DFT results

formula, case, functional, remark, "greatest depth of the Br (below the host's highest atom, negative above it) [Å]", greatest recoil energy of any of the slab's atoms [eV]
bare monoclinic HfO2(-111), "one impact of a neutral 25 eV Br atom, incident along the normal, aimed at a point 0.1 Å from the highest Hf atom, on a line that passes 1.69 Å from O at the top and 0.10 Å from Hf 0.9 Å below the top, slab at 0 K", PBEsol molecular dynamics, "not checked against measurements; one trajectory, not a mean", -0.63, 17.46